Computed values

compound; space group; system; theory; remark; result
initially clean amorphous HfO₂ after adsorption of 7.5 HCl/nm²; -; periodic surface cell, 1.20 nm² in area; r²SCAN+rVV10; "a rebuilt layer, which a real surface needn't reach; from a provisional projection; one patch of a glass that a learned potential made"; "mean ICOHP of the intact back bonds to O before the modification (surface Hf bonded to 1 Cl of the added atoms) -4.74 eV; mean ICOHP of the intact back bonds to O after the modification (surface Hf bonded to 1 Cl of the added atoms) -4.62 eV"
bare NiSi(010), in the setting Pnma, whose b is the shortest axis; -; S atom (bonded to O and 2 Cl, and to Si of the surface) of intact adsorbed SOCl2, coverage 0.89 per nm²; r²SCAN ΔSCF on r²SCAN+rVV10 geometries; "its lab check passed, but had no case like this; the thin slab distorts; the surface is metastable, as it has a lower form; at best metastable, as a reacted form is lower"; core-level S 2p3/2 binding energy (from the Fermi level, calibrated to one measured line) 164.03 eV
TiRuGe; Ima2; at the r2SCAN equilibrium geometry, lattice constants ordered c < a < b; r²SCAN + Boltzmann transport with a constant mean free path; "this method missed its lab check; the bands' parts of the mean Hall coefficient nearly cancel, so unequal scattering could change even its sign; so anisotropic that a polycrystal's value can lie far from the mean"; "ordinary weak-field Hall coefficient at 295 K (negative if electron-like) (field along a) -2.67 ×10⁻¹⁰ m³/C; ordinary weak-field Hall coefficient at 295 K (negative if electron-like) (field along b) 10.6 ×10⁻¹⁰ m³/C; ordinary weak-field Hall coefficient at 295 K (negative if electron-like) (field along c) -12.0 ×10⁻¹⁰ m³/C; ordinary weak-field Hall coefficient at 295 K (negative if electron-like) (averaged over directions) -1.35 ×10⁻¹⁰ m³/C"
the Σ5 (740)/(810)[001] asymmetric tilt grain boundary in fcc Rh; -; -; PBEsol; the same calculation in r2SCAN missed its lab check; grain boundary energy 1.732 J/m²
clean (0001) surface of ruthenium; -; "C atom (in C11H13Hf; bonded to 3 H and Hf, and to 3 Ru of the surface) of reacted HfCp2Me2 (split into C11H13Hf (on Ru) and CH3 (on Ru)), areal coverage of 0.99 per square nanometer"; RPBE ΔSCF on r²SCAN+rVV10 geometries; "its lab check passed, but had no case like this; other products may be lower"; core-level C 1s binding energy (from the Fermi level, calibrated to one measured line) 284.92 eV
acetone adsorbed on bare NiAl(110); -; molecular adsorbate, areal density 1.08 nm⁻²; vdW-DF2; the same calculation in r2SCAN+rVV10 missed its lab check; adsorption energy (negative if bound) -0.40 eV
gas-phase dissociation SnH3Et⁺ (in loosely held pieces) → SnH2Et + H⁺; -; -; ωB97M-V//ωB97X-D3(BJ); not checked against measurements; dissociation energy at 0 K 8.13 eV
the reaction OSiO* → SiO* + O* on Si-terminated tetragonal MoSi2(112); -; -; RPBE//rev-vdW-DF2; the surface itself rearranges; activation barrier from the adsorbed reactant 1.30 eV
dissociative electron attachment to gas-phase Hf(OH)₂ producing Hf(OH)⁻ and OH; -; -; ωB97M-V//ωB97X-D3(BJ); "not checked against measurements; an electronic state is unsure"; thermochemical threshold energy at 0 K 5.77 eV
bare hexagonal La2O3(0001); -; reaction La* + Hhfac(g) → La(hfac)* + H* (on O) at a top La atom (originally bonded to 6 O), 1.20 nm² cell; r²SCAN+rVV10; not checked against measurements; reaction energy of the ligand's uptake -2.38 eV
bare Cu(110) following iodine adsorption, 5.6 × 10¹⁴ cm⁻² I added; -; reaction I(g) → I(surface), periodic surface cell, 0.72 nm² in area; RPBE//r²SCAN+rVV10; r2SCAN+rVV10 missed its lab check; mean reaction energy (from zero up to this coverage) -2.32 eV
complex of O_Se and an adjacent in-plane V_Se in a free-standing 2H-phase WSe₂ monolayer; -; -; dielectric-dependent range-separated hybrid r²SCAN; such values missed their lab check; "transition level above valence band (0/-1) 1.91 eV; transition level below conduction band (0/-1) 0.67 eV; transition level relative to the vacuum level (0/-1) -3.86 eV"
wurtzite ZnO alloyed with Na and Ga at 4.17% and 4.17% of the cation sites, respectively; -; stress-free, Zn₄₄Na₂Ga₂O₄₈ SQS supercell, one configuration, monodomain; PBEsol; the same calculation in r2SCAN+rVV10 missed its lab check; "piezoelectric constant d33 12.0 pm/V; piezoelectric constant d31 -6.0 pm/V; piezoelectric constant d15 -13.4 pm/V; piezoelectric constant d33,f of a clamped film (along c) 5.97 pm/V"
C₂H₂ on the Co/Si-terminated (100) surface of CoSi; -; -; r²SCAN+rVV10//rev-vdW-DF2; "the same calculation in rev-vdW-DF2 missed its lab check on binding energies; the slab's lower magnetic state isn't used"; "harmonic free energy of adsorption at 10 Pa (200 °C) -0.97 eV; harmonic free energy of adsorption at 10 Pa (300 °C) -0.71 eV; harmonic free energy of adsorption at 10 Pa (400 °C) -0.45 eV"
clean (001) surface of silicon with 2×1 periodicity; -; "reaction BH3(g) → BH2* + H* (dissociative adsorption; BH2 goes to the Sb atom and H to the Si atom) at the two atoms of one dimer (bare Si and bare Sb), slab model with a 2.36 nm² lateral cell"; HSE06-D3(BJ)//r²SCAN+rVV10; "r2SCAN+rVV10 missed its lab check on barriers; a higher saddle may lie on the way"; transition-state energy (relative to the separated reactants) -0.58 eV
amorphous InGaZnO4 (cooled at 3 K/ps); -; "Ga atom (bonded to 4 O; 3.92 Å from the defect) at an O vacancy (charge 0; the missing O was bonded to 1 In, 1 Ga and 1 Zn; nearest metals In at 1.7 Å, Zn at 2.0 Å, Ga at 2.1 Å, Zn at 2.8 Å and Ga at 3.1 Å)"; r2SCAN; "not checked against measurements; a learned potential made the glass; it may ionize in a larger cell; with the core hole its sign may differ"; "initial-state Ga 1s binding-energy shift (relative to its element's mean in the defect-free film) -0.05 eV; initial-state Ga 1s binding-energy shift (relative to the same atom without the defect) -0.02 eV"
ion-pair production in the gas phase (e + MnO₃Cl → MnO₂Cl⁺ + O⁻ + e); -; -; r²SCAN-D4//ωB97X-D3(BJ); "not checked against measurements; the double hybrid and the other functionals disagree"; thermochemical threshold energy at 0 K 13.08 eV
bare GaN(10-10); -; reaction SiMe3(NMe2) → SiMe3* + NMe2* (dissociative adsorption), 0.99 nm² cell; r²SCAN+rVV10; -; "length of the new Si-N bond in the product 1.80 Å; length of the new N-Ga bond in the product 1.87 Å"
layered hexagonal (held flat) GaN with Mg on 25% of the cation sites and Hf on 25% of the cation sites; -; stress-free, one quasi-random Ga24Mg12Hf12N48 cell; r2SCAN; not checked against measurements; energy relative to the wurtzite phase 126.4 meV per formula unit
amorphous Ga-Zn-O with Ga:Zn = 2:1; -; "Zn atom (with a share of the trapped electrons; neighbours O at 1.94, 1.97 and 1.99 Å; nearest metal Ga at 2.49 Å; 2.74 Å from the defect) at interstitial H (charge -1; as a hydroxyl; nearest metals Ga at 2.5 Å, Ga at 2.5 Å, Zn at 2.6 Å, Zn at 2.7 Å and Ga at 3.1 Å)"; HSE06 on r²SCAN geometries; "such values missed their lab check; a learned potential made the glass; metals trap two of the electrons, and in HSE06 such forms are almost never as stable as charge +1; includes a lasting rearrangement of the glass"; "quadrupole coupling C_Q of ⁶⁷Zn 12.0 MHz; field-gradient asymmetry η 0.48"
am-Ga₂O₃; -; "O atom (bonded to 3 Ga; 2.95 Å from the defect) at an O vacancy holding two H (charge 0; as two H on metals; the missing O was bonded to 3 Ga; nearest metals Ga at 1.7 Å, Ga at 1.9 Å, Ga at 2.1 Å, Ga at 2.9 Å and Ga at 3.2 Å)"; LAK on r²SCAN geometries; "such values missed their lab check; a learned potential made the glass"; quadrupole coupling C_Q of ¹⁷O 4.75 MHz
CH₃NCH₂ surface species on a Mo₃Si(110) slab with silicon termination; -; -; detailed balance with unit sticking on optB88-vdW//rev-vdW-DF2; the same calculation in rev-vdW-DF2 missed its lab check on binding energies; "log10 of the desorption rate constant in s⁻¹ (200 °C) 1.2; log10 of the desorption rate constant in s⁻¹ (300 °C) 4.2; log10 of the desorption rate constant in s⁻¹ (400 °C) 6.2"
one HF molecule on freestanding N-doped porous graphene (pore of one missing six-atom ring, 6 substitutional N atoms at the rim); -; -; HSE06-D3(BJ) on r²SCAN+rVV10 geometries; "r2SCAN+rVV10 missed its lab check on the few such cases measured; partly strain, at r2SCAN+rVV10's lattice constant; only a gas that has settled in a well meets a barrier"; energy relative to the free gas (at the transition state for passing through) -0.094 eV
SiHCH3 adsorbed on Ni-terminated δ-Ni2Si(100) (axes b < a < c); -; -; rev-vdW-DF2; -; "shortest bond from adsorbate Si to surface Ni 2.23 Å; shortest bond from adsorbate Si to surface Si 2.86 Å; shortest bond from adsorbate H to surface Ni 1.61 Å; C-H bond length within the adsorbate 1.10 Å; C-Si bond length within the adsorbate 1.89 Å; Si-H bond length within the adsorbate 1.69 Å"
the gas-phase reaction RhCp(CO)(NMe3) → RhCp(NMe3) + CO; -; -; a collision-limit estimate on CCSD(T)//PBE0-D3(BJ); not checked against measurements; "log10 of an upper bound on the high-pressure rate constant in s⁻¹ (200 °C) -5.3; log10 of an upper bound on the high-pressure rate constant in s⁻¹ (300 °C) -1.0; log10 of an upper bound on the high-pressure rate constant in s⁻¹ (400 °C) 2.0"
antipolar Pbca-Hf₀.₅Zr₀.₅O₂ with 6.25% of the host cations replaced by gallium and 1.56% of the oxygen sites left vacant to compensate; -; polar-phase (111) in-plane lattice, ε∥ = -1%, this phase in its lowest-energy epitaxial orientation, single quasirandom Hf₁₅Zr₁₅Ga₂O₆₃ supercell; r²SCAN+rVV10; -; "volume per cation site 32.72 Å³; mean in-plane stress (positive if tensile) -3.5 GPa"
gaseous N2O; -; name: nitrous oxide; B2GP-PLYP-D3(BJ)//ωB97X-D3(BJ); -; "vertical ionization energy 13.10 eV; adiabatic ionization energy 13.03 eV"
amorphous In-Ga-Zn-O (In:Ga:Zn = 2:1:1); -; "In atom (with a share of the trapped electrons; neighbours O at 2.14, 2.16 and 2.22 Å; nearest metal In at 2.72 Å; 3.39 Å from the defect) at interstitial H (charge -1; as a hydroxyl; nearest metals Zn at 2.5 Å, Zn at 2.6 Å, Ga at 2.7 Å, In at 2.8 Å and Ga at 3.0 Å)"; r²SCAN ΔSCF; "not checked against measurements; a learned potential made the glass; the structure isn't a minimum in HSE06; metals trap two of the electrons, and in HSE06 such forms are almost never as stable as charge +1; includes a lasting rearrangement of the glass; without the cell's charged background, about 0.2 eV higher per unit of positive charge"; core-level In 3d binding-energy shift (relative to its element's mean in the defect-free film) 0.04 eV
Si₃₆N₂₂C₂₈H₅₄ model of a-SiCN:H at 39 at% H; -; reaction Si-N + H2 → Si-H + H-N of one molecule with one Si-N bond, one representative reaction site, r(Si–N) = 1.73 Å, first shell of attacked Si: 2 N + 2 C, of leaving N: 1 H + 2 Si, at 121° and 123° from the N–Si bond; transition-state theory on r²SCAN+rVV10; "not checked against measurements; the glass is a bond-switching model; no tunnelling or back reaction"; "log10 of the prefactor in s⁻¹ (including the zero-point term, 25 °C) 10.9; log10 of the rate constant in s⁻¹ (once the molecule is beside the bond, 400 °C) -6.3; log10 of the rate per bond in s⁻¹ (in equilibrium with the gas at 1 bar, 400 °C) -10.8; log10 of the prefactor in s⁻¹ (including the zero-point term, 400 °C) 10.7; log10 of the rate constant in s⁻¹ (once the molecule is beside the bond, 900 °C) 0.8; log10 of the rate per bond in s⁻¹ (in equilibrium with the gas at 1 bar, 900 °C) -3.6"
Bi(OtBu)3 adsorbed on α-cristobalite SiO2(101) with 4.9 single silanols per nm²; -; coverage 0.61 per nm², intact; r²SCAN+rVV10; -; "net Bader charge on the adsorbate 0.12 e; vacuum level shift on adsorption -0.34 eV"
combined attack by HF(aq) and H₃O⁺(aq) on the SiON model cluster Si(NHSiH₃)(OSiH₃)(OH)-OSiH₃ with rupture of the Si–O bond; -; 3 additional explicit water molecules, 1 M preassociated etchant, associative pathway; r²SCAN-D4/SMD//B3LYP-D4; this method missed its lab check; "Gibbs energy barrier at 25 °C (largest rise from the reactants or any minimum reached first) 47.3 kJ/mol; log10 of the Eyring rate per bond in s⁻¹ (25 °C, 1 mol/L of preassociated etchant) 4.5"
gas-phase dissociation PbMe2⁺ → PbMe + CH3⁺; -; -; ωB97M-V//ωB97X-D3(BJ); not checked against measurements; dissociation energy at 0 K 3.92 eV